## YCoAl2 [Cmcm]
DFT-PBE results
volume: 17.8 A^3/atom